## As4 Cd2 Ge1 Sn1 (#82)
PBEsol0 results
excess enthalpy over a mechanical mixture of I-42d CdSnAs2 and I-42d CdGeAs2: 3.278 meV atom⁻¹